Calculated properties

transition-state theory on HSE06-D3(BJ)//r2SCAN+rVV10 gives the reaction H* + H* → H2(g) (recombinative desorption) at the two atoms of one dimer (Si-H and Si-H) on 3C-SiC(001) 2×1 covered by H (1.52 nm² surface cell) (remark: r2SCAN+rVV10 missed its lab check on barriers; a higher saddle may lie on the way; other bonds change too) a log10 of the rate constant of crossing the barrier in s⁻¹ (1100 °C) of 0.9, a log10 of the rate constant of crossing the barrier in s⁻¹ (1350 °C) of 2.9 and a log10 of the rate constant of crossing the barrier in s⁻¹ (1600 °C) of 4.4.
optB88-vdW//rev-vdW-DF2 predicts that cyclo[C(CH2CH)CHCHCHCH](ads) on Ir(100) (remark: the same calculation in rev-vdW-DF2 missed its lab check) has a formation energy (against CH4(g) and H2(g)) of 4.37 eV.